Computed values

[r2SCAN+rVV10] GeTe2 (C2/c, no. 15) (remark: elastically unstable): D_calc = 5.19 g/cc